First-principles data

Mo₂WTaSi₈ in #47, (100) plane strained biaxially by -0.75% | SCAN | N(E) within ~0.4 eV of EF 0.201 states/eV per atom
AlGa₂BN₄ in #6 | PET-OMat-S+D3(BJ) (machine-learned potential) (remark: without LO-TO splitting) | highest-frequency Γ mode without LO–TO splitting 932 cm^-1
ZrSSe in #156 | LDA | cell volume per atom 22.4 Å3/atom
V₂Cr₂BaO₈ in #1 | PBE+U | largest local spin magnetic moment μ_spin 3.020 Bohr magnetons
zinc-blende gallium antimonide in #216 | PBEsol+D3(BJ) | calculated energy gap 0.25 eV; vs measured: band gap 0.7 eV (cubic, 300 K)
YIr in Pm-3m, on the lattice of LuIr | r2SCAN (remark: doubtful: differences from other cells or methods may come from unequal k-meshes, smearings or other settings) | elastic constant C11 57.47 GPa | elastic constant C12 249.3 GPa
TiNi2Ag in Fm-3m | MACE-MPA-0 (machine-learned potential) | formation energy from the elements -0.11 eV atom⁻¹
Cd₂SSe in #115, (001) plane strained biaxially by -3.6% | PBE+rVV10L | hole conductivity effective mass (directional harmonic mean) 0.181 mₑ